First-principles data

| compound | symmetry | functional | remark | enthalpy of formation [eV atom⁻¹] | measured |
|---|---|---|---|---|---|
| β-In2S3 | - | vdW-DF3-opt2 | - | -0.68 | formation enthalpy -85 kcal/mol (298 K) |
| Al4Si | I4/m | GGA-PBEsol | - | 0.05 | - |
| Mo3Sb | Pm-3n | SevenNet-0 (machine-learned potential) | - | -0.02 | - |
| Y2CaO4 | Cmcm | SevenNet-0 (machine-learned potential) | - | -3.35 | - |
| Ca2Ni3O8 | C2/m | GGA-PBEsol | - | -1.54 | - |
| Rh2Co8Pt | C2/m | GGA-PBEsol | - | 0.03 | - |
| Cu4Si2Se5S | Cm | HSE | - | -0.44 | - |
| Zn6RhY2 | P-3m1 | GGA-PBEsol | - | -0.41 | - |
| RuThSi3 | I4mm | OFR2 | doubtful: it includes the strain energy of another functional's geometry | -0.71 | - |
| PdRb2H2 | I4/mmm | rSCAN | doubtful: it includes the strain energy of another functional's geometry | -0.27 | - |
| Hf3Si2 | P4/mbm | GGA-PBEsol | - | -0.87 | - |
| Hg3CdMgS5 | R3m | r²SCAN | - | -0.63 | - |
| In4Ni4CaNa | P-1 | AM05 | doubtful: it includes the strain energy of another functional's geometry | -0.10 | - |
| Pd2Sc2Ca | P4/mbm | PET-MAD-S 1.6 (machine-learned potential) | - | -0.65 | - |
| Pd3V4 | P6/mmm | MACE-MPA-0 (machine-learned potential) | - | -0.01 | - |
| ZnCa2NAs | P4/mmm | PET-OMAD-S (machine-learned potential) | - | -0.87 | - |
| Zn4HgSeTe4 | Cm | r2SCAN+rVV10 | - | -0.49 | - |
| MgPbSnSe3 | P3m1 | GGA-PBEsol | - | -0.71 | - |
| Zn4SeTe3 | P3m1 | r²SCAN | - | -0.61 | - |
| VTiW2O8 | Imm2 | HSE | doubtful: it includes the strain energy of another functional's geometry | -2.27 | - |
| HgZnCd6S6Te2 | P1 | r²SCAN | - | -0.64 | - |
| TaNb3W5 | Imm2 | HSE | - | -0.05 | - |
| Sc4Zr5 | I4/mmm | r2SCAN+D3(BJ)-ATM | - | 0.03 | - |
| Re6V3Ta2Si | Amm2 | PET-MAD-S 1.6 (machine-learned potential) | - | -0.37 | - |
| PtRh2 | Pnma | AM05 | doubtful: it includes the strain energy of another functional's geometry | -0.01 | - |
| AlCr4GeC2 | P-6m2 | r²SCAN | doubtful: a missing or small moment may come from starting with too little spin, or none | -0.02 | - |
| BiPtS | P213 | GGA-PBEsol | - | -0.36 | - |
| Rb4K2AsBi | P3m1 | optB88-vdW | doubtful: it includes the strain energy of another functional's geometry | -0.40 | - |
| BiNi | Cmcm | r2SCAN+rVV10 | - | 0.11 | BiNi (P63/mmc): formation enthalpy -1.85 kcal/mol (298 K) |
| Ni5Pt3Sn8 | C2/m | AM05 | doubtful: it includes the strain energy of another functional's geometry | -0.41 | - |
| BaSnS3 | Pnma | PET-MAD-S 1.6 (machine-learned potential) | - | -1.38 | - |
| NbZrSb | I4/mmm | AM05 | doubtful: it includes the strain energy of another functional's geometry | -0.56 | - |